Simulation summary

compound & space group & case & theory & remark & work function φ [eV] \\
\hline
(010)-oriented Cu2SiTe3 surface & Cc, no. 9 & 6.2 Å thin film & HSE & doubtful & 5.37 \\
(100)-oriented MgGa2SiN4 surface & I-42m, no. 121 & 6.8 Å thin film & PBEsol+D3(BJ) & - & 5.69 \\
(110)-oriented Cr3Si4 surface & I4/mmm, no. 139 & 10.7 Å thin film & GGA-PBEsol & - & 4.54 \\
(10-10)-oriented Sc2Au3In surface & P-3m1, no. 164 & 4.1 Å thin film & r²SCAN+SOC & - & 3.83 \\
α-titanium trichloride & - & 2D form, 1-layer & LDA & - & 5.31 \\
CaLaCuGa & - & (110)-oriented slab, thickness of about 10 Å, with substitution of the outermost Ca by Sr & HISS & - & 2.71 \\
Hf3Si & Pm-3m & (111) surface, 7.3 Å film & HSE & - & 4.03 \\
Ca6AuSb2 & - & (10-10)-oriented slab, ~14 Å thick, indexed on the ordered crystal's axes & GGA-PBEsol & - & 2.76 \\
(010)-oriented Y2Fe2CSn2 surface & C2/m, no. 12 & 6.1 Å thin film & HSE & doubtful & 4.07 \\
(10-10)-oriented Ti3Pd4In2 surface & P-3m1, no. 164 & 15.4 Å thin film & r²SCAN & - & 4.23 \\
ScHfZnIn & P4mm & (110) surface, 8.9 Å film & optB88-vdW & - & 3.41 \\
PdTaF6 & C2/m, no. 12 & 2D form, 1-layer & rVV10 & - & 6.37 \\
Pd2Au8Ag & - & (110)-oriented slab, thickness ≈ 8 Å, indices referred to the ordered cell, Cu substituted for the outermost Au & HSE & - & 4.75 \\
(11-20)-oriented CoPt2Cu surface & R3m, no. 160 & 8.0 Å thin film & r²SCAN & - & 4.75 \\
(001)-oriented Ba2Mg2Ga surface & C2/c, no. 15 & 11.2 Å thin film & r²SCAN & - & 2.74 \\
(10-10)-oriented BaPt2CuGa4 surface & R-3m, no. 166 & 4.9 Å thin film & r²SCAN-L & - & 3.77 \\
(10-11)-oriented Ca4Ag2Ga surface & R-3m, no. 166 & 13.1 Å thin film & HSE & - & 2.65 \\
(11-20)-oriented Ti4AlGeN2 surface & P-6m2, no. 187 & 4.5 Å thin film & HISS & - & 3.49 \\
RhPdZnGa & F-43m & (110) surface, 12.7 Å film & HSE & - & 4.79 \\
(111)-oriented Hf6Al2N surface & Fm-3m, no. 225 & 10.0 Å thin film & GGA-PBEsol & - & 4.29 \\
(10-10)-oriented HfZr2Co3 surface & P-3m1, no. 164 & 11.5 Å thin film & GGA-PBEsol & - & 3.75 \\
(001)-oriented Y2GeSb surface & Cmcm, no. 63 & 6.1 Å thin film & LDA & - & 3.70 \\
IrB & P-6m2 & (11-20) surface, 4.5 Å film & optB86b-vdW & - & 5.62 \\
(010)-oriented Hf3Rh2PdGaAl2 surface & Amm2, no. 38 & 6.2 Å thin film & r²SCAN+D3(BJ)-ATM+SOC & - & 4.21 \\